Simulation summary

- oxygen vacancy (V_O) in low-density amorphous InGaZnO4 (ρ = 5.24 g/cm³), sample #4, 168 atoms: DFT-r2SCAN (remark: a learned potential made the glass; not checked against measurements) activation energy for long-range migration out of the deepest trap site, charge +2 1.61 eV